Calculated properties

TiP-type hafnium phosphide by r2SCAN => enthalpy of formation -1.44 eV/atom
SrTaO$_{3}$F (Cmc2$_{1}$) by r2SCAN => volume 13.9 Å3/atom